Calculated properties

formula; space group; case; method; remark; net spin magnetization integrated over the cell [μB]; highest spin magnetic moment among all atomic sites [μB]
chalcopyrite AgInSe2; I-42d; Mo substituting for In, 1 in 8; BLYP; -; 1.076; 0.816
MgZnSi2P4; I-4; Sn substituting for P, 1 in 16; DFT (r2SCAN); -; 1; 0.200
CsNaC2; Pbcm; N substituting for C (5-fold site), 1 in 16; r2SCAN+D3(BJ); doubtful: the moment doesn't fit the electron count, so bands are partly filled on this k-mesh; 0.778; 0.064
wurtzite CdTe; P63mc; Zr substituting for Cd, 1 in 18; DFT (LDA); doubtful: the moment doesn't fit the electron count, so bands are partly filled on this k-mesh; 1.747; 0.755
CdI2-type silicon disulfide; P-3m1, No. 164; vanadium-on-Si substitution, sublattice concentration 1/9; DD-r2SCANH; -; 1; 1.141
Cd5ZnS5Te; P3m1; Ga substituting for Cd (site 1 of 5), 1 in 20; hybrid DFT (HSE06); doubtful; 0.000; 0.000
MgBe2Te3 (magnesium beryllium telluride); Cc, No. 9; Ga-on-Be substitution (Ga_Be) (site 1 of 2), sublattice concentration 1/12; WC; doubtful: the moment doesn't fit the electron count, so bands are partly filled on this k-mesh; 0.587; 0.111
BiCa4Te2I; I4/mmm, No. 139; Sn-on-Bi substitution (Sn_Bi), sublattice concentration 1/4; hybrid DFT (HSE06); -; 1; 0.383